* SrLa₃MgAlO₈ in Amm2, no. 38: HSE ΔHf -3.27 eV per atom